We ran PBE on the (110) surface of NbRu2Ti (space group Fm-3m) (8.7 Å film) (remark: doubtful) and found that its average DOS within approximately ±0.2 eV of the Fermi level is 0.717 states/eV per atom.
When the (100) tetragonal lanthanum aluminate surface (space group I4/mcm) (10.8 Å film) is calculated with LDA, the ionization potential (IP) is 6.49 eV.